With HSE06+D3(BJ), we obtain for Bi substituting for Te (site 1 of 3) in W2Mo2S5Te3 (Pm) (1 in 6) a theoretical widest gap near the Fermi level of 0.458 eV and a theoretical gap between filled and empty levels of 0.000 eV.
With DFT-PBEsol, we obtain for a (110) film of TaMn (about 13 Å thick) a work function of 4.7 eV.
Calculations on a neutral Ga-on-In antisite defect (Ga_In) in InGaS₂ (P6₃mc, #186) (32-site supercell, all Δμ = 0 relative to the elemental phases) with r2SCAN+D3(BJ) yield a formation energy of -0.3 eV.
Calculations on B at the Si position (B_Si) in Zn₂GeSiP₄ (I4̄, #82) (site fraction 1/4) with MACE-MPA-0 (machine-learned potential) yield a substitution energy of 1.0 eV.
Calculations on Lu₅SbTeO₁₂ (P1, #1) with rev-vdW-DF2 yield a volume of 13 Å³ per atom.
With DFT-HSE06, we obtain for a neutral Sn vacancy in a sheet of MgSnAt4 (36-atom cell) an electron affinity of 5.8 eV.
With DFT-PBEsol, we obtain for Mn₂Co₂SiGe (Pmn2₁, #31) a formation energy of -0.3 eV per atom.
Calculations on the neutral In vacancy (V_In) (site 3 of 5) in In₅Al₂Sb₇ (P1, #1) (42 atoms/cell) with r2SCAN+D3(BJ) yield a net spin moment of the cell of 1 μB and a largest spin moment on one atom of 0.267 μB.